Simulation summary

| formula | case | theory | remark | result |
|---|---|---|---|---|
| amorphous SiOCN with 11% H (modelled as Si40O40N18C10H14) | reaction Si-C + NH3 → Si-NH2 + H-C of one molecule with one Si-C bond, at one 1.88 Å bond picked as typical, with the attacked Si bonded to 2 O, 1 N and 1 C, and the leaving C to 2 H and 2 Si at angles of 106°, 106° and 129° to the bond | transition-state theory on r²SCAN+rVV10 | not checked against measurements; the glass is a bond-switching model; no tunnelling or back reaction | log10 of the attempt frequency in s⁻¹ at 900 °C, including the zero-point energy factor 12.8 |
| non-crystalline SiCN hydrogenated to 39 at.% H (cell formula Si36N22C28H54) | reaction Si-CH3 + NH3 → Si-NH2 + CH4 of one molecule with one Si-CH3 bond, one site picked for a low-lying TS, d(Si–C) = 1.87 Å, attacked Si bound to 2 N + 2 C, leaving C to 3 H + 1 Si, ∠Si–C–X = 109°, 110°, 114° | transition-state theory on r²SCAN+rVV10 | not checked against measurements; the glass is a bond-switching model; no tunnelling or back reaction | log10 of the attempt frequency in s⁻¹ at 900 °C, including the zero-point energy factor 12.2 |
| a-SiC:H with 42 at.% H (modeled as Si40C44H60) | reaction Si-H + HF → Si-F + H2 of one molecule with one Si-H bond, single representative site, d(Si–H) = 1.51 Å, attacked Si coordination: 1 H + 3 C, leaving H coordination: 1 Si | transition-state theory on r²SCAN+rVV10 | not checked against measurements; the glass is a bond-switching model; no tunnelling or back reaction | log10 of the attempt frequency in s⁻¹ at 900 °C, including the zero-point energy factor 12.1 |
| borophosphosilicate glass with three B and two P to 14 Si (modelled as Si28B6P4O75) | reaction Si-O + H2 → Si-H + H-O of one molecule with one Si-O bond, at one 1.61 Å bond picked for a low transition state, with the attacked Si bonded to 4 O, and the leaving O to 2 Si at an angle of 149° to the bond | transition-state theory on r²SCAN+rVV10 | not checked against measurements; the glass is a bond-switching model; other bonds change too; no tunnelling or back reaction | log10 of the attempt frequency in s⁻¹ at 25 °C, including the zero-point energy factor 11.3; common logarithm of the rate constant in s⁻¹ at T = 400 °C, given a molecule neighboring the bond -0.4; lg r at 400 °C (reaction frequency r per bond in s⁻¹, gas uptake equilibrated at 1 bar) -7.5; log10 of the attempt frequency in s⁻¹ at 400 °C, including the zero-point energy factor 11.7; common logarithm of the rate constant in s⁻¹ at T = 900 °C, given a molecule neighboring the bond 4.7; lg r at 900 °C (reaction frequency r per bond in s⁻¹, gas uptake equilibrated at 1 bar) -1.6 |
| hydrogenated amorphous carbon (a-C:H) with 36% H (modelled as C96H54) | reaction C=C + H2O → C(OH)-CH of one molecule with one C=C bond, at one 1.37 Å bond picked for a low product, with the attacked C bonded to 1 H and 2 C, and the double bond's other C to 3 C at angles of 108° and 127° to the bond | transition-state theory on r²SCAN+rVV10 | not checked against measurements; the glass is a bond-switching model; no tunnelling or back reaction | log10 of the attempt frequency in s⁻¹ at 900 °C, including the zero-point energy factor 9.3 |
| P-doped amorphous SiO2 (PSG) with eight Si atoms for every P atom (simulation cell Si32P4O74) | reaction P-O + HCl → P-Cl + H-O of one molecule with one P-O bond, at one 1.58 Å bond of the attacked PO4 unit, selected for low transition-state energy, the leaving O bridging 1 P and 1 Si at an angle of 137° | transition-state theory on r²SCAN+rVV10 | not checked against measurements; the glass is a bond-switching model; other bonds change too; the highest of 2 saddles; no tunnelling or back reaction | log10 of the attempt frequency in s⁻¹ at 900 °C, including the zero-point energy factor 12.1 |
| organosilicate glass (SiCOH) with CH3/Si = 1 (Si22C22O33H66 model) | reaction Si-CH3 + NH3 → Si-NH2 + CH4 of one molecule with one Si-CH3 bond, one representative site, d(Si–C) = 1.85 Å, attacked Si bound to 3 O + 1 C, leaving C to 3 H + 1 Si, ∠Si–C–X = 110°, 111°, 112° | transition-state theory on r²SCAN+rVV10 | not checked against measurements; the glass is a bond-switching model; no tunnelling or back reaction | log10 of the attempt frequency in s⁻¹ at 25 °C, including the zero-point energy factor 15.5; common logarithm of the rate constant in s⁻¹ at T = 400 °C, given a molecule neighboring the bond -2.3; lg r at 400 °C (reaction frequency r per bond in s⁻¹, gas uptake equilibrated at 1 bar) -11.0; log10 of the attempt frequency in s⁻¹ at 400 °C, including the zero-point energy factor 14.0; common logarithm of the rate constant in s⁻¹ at T = 900 °C, given a molecule neighboring the bond 4.2; lg r at 900 °C (reaction frequency r per bond in s⁻¹, gas uptake equilibrated at 1 bar) -3.7 |
| amorphous hydrogenated silicon nitride (SiN:H) with 20 atomic percent hydrogen (simulation cell Si44N62H26) | reaction Si-N + NH3 → Si-NH2 + H-N of one molecule with one Si-N bond, one representative bond, d(Si–N) = 1.75 Å, forming ∠Si–N–Si = 116° and 125°, attacked Si bound to 4 N, leaving N to 3 Si | transition-state theory on r²SCAN+rVV10 | not checked against measurements; the glass is a bond-switching model; the attacked bond doesn't fully break; no tunnelling or back reaction | log10 of the attempt frequency in s⁻¹ at 25 °C, including the zero-point energy factor 14.1; common logarithm of the rate constant in s⁻¹ at T = 400 °C, given a molecule neighboring the bond -10.2; lg r at 400 °C (reaction frequency r per bond in s⁻¹, gas uptake equilibrated at 1 bar) -16.9; log10 of the attempt frequency in s⁻¹ at 400 °C, including the zero-point energy factor 13.1; common logarithm of the rate constant in s⁻¹ at T = 900 °C, given a molecule neighboring the bond -0.6; lg r at 900 °C (reaction frequency r per bond in s⁻¹, gas uptake equilibrated at 1 bar) -7.7 |
| densified a-SiO2 | reaction Si-O + H2O → Si-OH + H-O of one molecule with one Si-O bond, one bond chosen as representative, 1.62 Å long, coordination 4 O at the attacked Si and 2 Si at the leaving O, angle at that O 137° | transition-state theory on r²SCAN+rVV10 | not checked against measurements; the glass is a bond-switching model; other bonds change too; includes the molecule's move from another atom, where it may react more easily; rough, as the saddle's unstable mode wasn't resolved; the attacked bond doesn't fully break; no tunnelling or back reaction | log10 of the attempt frequency in s⁻¹ at 25 °C, including the zero-point energy factor 13.7; common logarithm of the rate constant in s⁻¹ at T = 400 °C, given a molecule neighboring the bond -1.4; log10 of the attempt frequency in s⁻¹ at 400 °C, including the zero-point energy factor 13.5; common logarithm of the rate constant in s⁻¹ at T = 900 °C, given a molecule neighboring the bond 5.0; log10 of the attempt frequency in s⁻¹ at 900 °C, including the zero-point energy factor 13.6 |
| low-k organosilicate glass (SiCOH) with a 2:3 CH3:Si ratio (Si27C18O45H54 supercell) | reaction Si-O + H2 → Si-H + H-O of one molecule with one Si-O bond, at one 1.63 Å bond in a bridge with Si–O–Si angle 140°, chosen for an energetically low product, nearest neighbours 3 O and 1 C for the attacked Si and 2 Si for the leaving O | transition-state theory on r²SCAN+rVV10 | not checked against measurements; the glass is a bond-switching model; no tunnelling or back reaction | log10 of the attempt frequency in s⁻¹ at 25 °C, including the zero-point energy factor 9.3; common logarithm of the rate constant in s⁻¹ at T = 400 °C, given a molecule neighboring the bond -9.9; lg r at 400 °C (reaction frequency r per bond in s⁻¹, gas uptake equilibrated at 1 bar) -12.2; log10 of the attempt frequency in s⁻¹ at 400 °C, including the zero-point energy factor 9.2; common logarithm of the rate constant in s⁻¹ at T = 900 °C, given a molecule neighboring the bond -1.9; lg r at 900 °C (reaction frequency r per bond in s⁻¹, gas uptake equilibrated at 1 bar) -4.2 |
| fluorosilicate glass (SiOF) with 7% F (modelled as Si36F8O68) | reaction Si-F + NH3 → Si-NH2 + HF of one molecule with one Si-F bond, at one 1.58 Å bond picked as typical, with the attacked Si bonded to F at 1.58, O at 1.60, O at 1.62 and O at 1.62 Å, and the leaving F to 1 Si | transition-state theory on r²SCAN+rVV10 | not checked against measurements; the glass is a bond-switching model; no tunnelling or back reaction | log10 of the attempt frequency in s⁻¹ at 25 °C, including the zero-point energy factor 11.4; common logarithm of the rate constant in s⁻¹ at T = 400 °C, given a molecule neighboring the bond 1.0; lg r at 400 °C (reaction frequency r per bond in s⁻¹, gas uptake equilibrated at 1 bar) -1.6; log10 of the attempt frequency in s⁻¹ at 400 °C, including the zero-point energy factor 10.8; common logarithm of the rate constant in s⁻¹ at T = 900 °C, given a molecule neighboring the bond 4.9; lg r at 900 °C (reaction frequency r per bond in s⁻¹, gas uptake equilibrated at 1 bar) 1.4 |
| low-k organosilicate glass (SiCOH) with a 1:3 CH3:Si ratio (Si30C10O55H30 supercell) | reaction Si-CH3 + HF → Si-F + CH4 of one molecule with one Si-CH3 bond, scission of one 1.83 Å bond chosen for its low-energy product, with 3 O and 1 C around the attacked silicon and 3 H and 1 Si around the leaving carbon, whose other bonds lie 110°, 111° and 112° from it | transition-state theory on r²SCAN+rVV10 | not checked against measurements; the glass is a bond-switching model; no tunnelling or back reaction | log10 of the attempt frequency in s⁻¹ at 25 °C, including the zero-point energy factor 14.4; common logarithm of the rate constant in s⁻¹ at T = 400 °C, given a molecule neighboring the bond 3.0; lg r at 400 °C (reaction frequency r per bond in s⁻¹, gas uptake equilibrated at 1 bar) -3.7; log10 of the attempt frequency in s⁻¹ at 400 °C, including the zero-point energy factor 13.3; common logarithm of the rate constant in s⁻¹ at T = 900 °C, given a molecule neighboring the bond 7.1; lg r at 900 °C (reaction frequency r per bond in s⁻¹, gas uptake equilibrated at 1 bar) 0.2 |